Computed values

crystal; symmetry; system; functional; result
Ni2Al3; P-3m1; C migration by the interstitial mechanism, at the highest saddle for diffusion in three dimensions, C next to 2 Ni and 3 Al; r2SCAN; "vibrational energy ħω of C in the fixed host (lower of two modes across the path) 51 meV; vibrational energy ħω of C in the fixed host (higher of two modes across the path) 96 meV"
orthorhombic Ni2Si; Pnma, #62; C_{i} diffusion, highest TS for 2D diffusion in the (100) plane, C coordination: 4 Ni + 2 Si; r2SCAN; "vibrational energy ħω of C in the fixed host (lower of two modes across the path) 62 meV; vibrational energy ħω of C in the fixed host (higher of two modes across the path) 104 meV"
cubic Mo; Im-3m, #229; C_{i}, ground-state configuration, C adjacent to 6 Mo; r2SCAN; "vibrational energy ħω of C in the fixed host (lowest of three modes) 63 meV; vibrational energy ħω of C in the fixed host (middle of three modes) 63 meV; vibrational energy ħω of C in the fixed host (highest of three modes) 110 meV"
orthorhombic TiSi2; Fddd, #70; C at a vacancy trap on the Ti sublattice, C adjacent to 4 Si; r2SCAN; "vibrational energy ħω of C in the fixed host (lowest of three modes) 45 meV; vibrational energy ħω of C in the fixed host (middle of three modes) 70 meV; vibrational energy ħω of C in the fixed host (highest of three modes) 72 meV"